Ag2MnGeSe4 (space group Pmn21); r²SCAN+rVV10; stiffness matrix element C44 11.8 GPa; stiffness matrix element C55 10.7 GPa; stiffness matrix element C66 8.9 GPa
LiY3Si2O8F2 (space group C2/c); r2SCAN meta-GGA; stiffness matrix element C46 -5.3 GPa
ZrV6P4 (space group P-6m2); r2SCAN meta-GGA; stiffness matrix element C11 288 GPa; stiffness matrix element C12 158 GPa; stiffness matrix element C13 105 GPa; stiffness matrix element C33 312 GPa; stiffness matrix element C44 115 GPa
GeV(BO3)2 (space group R-3); r²SCAN+U; stiffness matrix element C15 -17.1 GPa
C25H27N3O4 (space group P1); r²SCAN+rVV10; stiffness matrix element C11 14.5 GPa; stiffness matrix element C12 8.7 GPa; stiffness matrix element C13 8.2 GPa; stiffness matrix element C22 15.4 GPa; stiffness matrix element C23 10.4 GPa; stiffness matrix element C33 17.6 GPa
Bi2NiMnO6 (space group P21/c); r²SCAN+U; stiffness matrix element C11 278 GPa; stiffness matrix element C12 124 GPa; stiffness matrix element C13 123 GPa; stiffness matrix element C22 164 GPa; stiffness matrix element C23 82.1 GPa; stiffness matrix element C33 259 GPa
C3H4CdIN3S (space group P21/c); r²SCAN+rVV10; stiffness matrix element C46 1.4 GPa
Zr5S2 (space group C2/c); r2SCAN meta-GGA; stiffness matrix element C44 60.6 GPa; stiffness matrix element C55 42.3 GPa; stiffness matrix element C66 32.3 GPa; stiffness matrix element C15 1.3 GPa; stiffness matrix element C25 4.1 GPa; stiffness matrix element C35 -6.3 GPa